Computed values

Q: What does r²SCAN give for the TaSi2C3(11-20) surface [P3m1, #156] (7.0 Å film)?
A: The DOS within ~0.2 eV of E_F is 0.333 states/eV per atom.

Task: estimate the r²SCAN result for the (11-20) surface of MgTlO6I [P312] (5.2 Å film).
Answer: conduction band minimum below the vacuum level 5.63 eV